Bi migration by the vacancy mechanism in TaN (space group P-62m) (on Ta's site, paired with a vacancy of Ta) was studied in PBEsol on r2SCAN geometries (remark: not checked against measurements; activation energies built on it missed their lab check), where its migration barrier (along [001]) equals 4.82 eV, its upper bound on the migration barrier (in all three dimensions) equals 6.54 eV and its top of the highest hop in which the guest moves (above the lowest guest-vacancy pair) equals 0.34 eV.

Iridium diffusing by the vacancy mechanism in TiSi2 (space group Cmcm, orthorhombic) (on the Si site, paired with a V_Si, axes a < c < b) was studied in RPBE on r2SCAN geometries (remark: not checked against measurements; activation energies built on it missed their lab check), where its migration barrier (within the (010) plane) equals 1.24 eV, its upper bound on the migration barrier (in all three dimensions) equals 2.41 eV and its top of the highest hop in which the guest moves (above the lowest guest-vacancy pair) equals 1.24 eV.